Formula & Case & Theory & Remark & Quadrupole coupling C_Q of ¹⁷O [MHz] \\
\hline
amorphous InGaZnO4 & O atom (bonded to 1 In, 1 Ga and 2 Zn; 3.41 Å from the defect) at an O vacancy holding one H (charge +1; as H on metal; the missing O was bonded to 1 In, 1 Ga and 1 Zn; nearest metals Ga at 1.7 Å, Zn at 2.1 Å, In at 2.3 Å, Zn at 2.8 Å and Zn at 3.0 Å) & HSE06 on r2SCAN geometries & such values missed their lab check; a learned potential made the glass & 2.83 \\